DFT results

When Ge4SiS6 in Cc is calculated with r²SCAN+rVV10, the volume per atom is 23.7 A^3/atom.

When the (10-11) facet of TiSeS in R3m is calculated with r²SCAN+rVV10, the γ_surf is 0.81 J/m2.

We ran r²SCAN+rVV10 on B8AsP in R3m and found that its crystallographic density D_x is 3.30 g/cm^3, its E_hull (compound itself excluded from the hull) is 40 meV per atom and its cohesive energy (E_coh) is 5.94 eV/atom.

When the (0001) facet of Zr3N2 in R-3m is calculated with DFT (PBEsol), the electron work function is 4.51 eV.

We ran DFT (r2SCAN) on the (111) facet of BaTl2O in P4/nmm (remark: perhaps lowered by a distortion) and found that its γ_surf is 0.36 J/m2.

When Fe2Co3Al in P-3m1 is calculated with DFT (r2SCAN), the magnetic moment is 1.67 μ_B/atom.

We ran DFT (r2SCAN) on Rb2SnTe4 in Pnma and found that its ion-clamped dielectric constant (r²SCAN) is 9.05.

We ran DFT (PBEsol) on CaCu2Au3 in P6/mmm and found that its ΔH_f is -0.32 eV/atom.

We ran hybrid DFT (HSE06) on BaPdP2O7 in Pnma and found that its theoretical electronic band gap is 2.66 eV.

When BPON2 in Cc is calculated with G0W0@r²SCAN, the smallest direct bandgap in single-shot GW (G₀W₀) with spin–orbit effects is 6.99 eV and the theoretical G₀W₀+SOC gap difference E_g(direct) − E_g(fundamental) is 0.20 eV.

We ran r²SCAN+rVV10 on Bi2OF4 in R-3m and found that its crystallographic density D_x is 7.49 g/cm^3, its E_hull (compound itself excluded from the hull) is 130 meV per atom and its cohesive energy (E_coh) is 3.91 eV/atom.

We ran DFT (r2SCAN) on Sc4Zr3O12 in P-1 and found that its bulk modulus B is 193 GPa.

When dysprosium(III) selenide (Dy2Se3) in Pnma is calculated with DFT (r2SCAN) (remark: 4f levels left out), the theoretical Kane energy E_P of the lowest direct interband transition is 0.00 eV.

When alpha-germanium nitride is calculated with DFT (r2SCAN), the bulk modulus B is 186 GPa. Experimentally, Ge3N4 (P31c) has a bulk modulus of 178 GPa (α).

When La2IrSi3 in P6/mmm is calculated with DFT (r2SCAN), the magnetic moment is 0.00 μ_B/atom.

When Sr3GeO in Pnma is calculated with r²SCAN with spin-orbit coupling, the energy separation between the valence-band maximum and the split-off band in r2SCAN is 0.135 eV, the r2SCAN spin splitting at the valence band maximum is 0.000 meV, the VBM k-linear spin-splitting strength (r2SCAN+SOC) is 0.00 eV Å, the relative weight of the Rashba component in the r2SCAN valence-band-edge spin texture is 0.00 % and the CBM spin splitting (r2SCAN) is 0.000 meV.

When Be2Al2O5 in C222_1 is calculated with TASK, the theoretical TASK band gap indirectness (E_dir − E_g) is 0.10 eV.

We ran DFT (r2SCAN) on the (111) facet of CoGaAl in Pnma (ISPIN = 1) and found that its electron work function is 4.38 eV.

We ran DFT (r2SCAN) on Ni2Al3Ge in Pn-3m and found that its bulk modulus B is 130 GPa.

When Rb2ZrF5 in P4/mmm is calculated with r²SCAN+rVV10, the crystallographic density D_x is 3.57 g/cm^3, the E_hull (compound itself excluded from the hull) is 201 meV per atom and the cohesive energy (E_coh) is 4.80 eV/atom.

We ran r²SCAN+U, at 0 K, by one route on Bi2FeInO6 in Pc and found that its spontaneous polarisation is 73.2 μC cm⁻².

When discandium carbide (Sc2C) in R-3m is calculated with DFT (r2SCAN) (remark: the magnetic order is undecided), the magnetic moment is 0.06 μ_B/atom.

We ran DFT (r2SCAN) on YMnCo4 in P6_3mc and found that its ΔH_f is -0.12 eV/atom.

We ran r²SCAN+rVV10 on the (311) facet of BaHgGeSe4 in Ama2 and found that its γ_surf is 0.47 J/m2.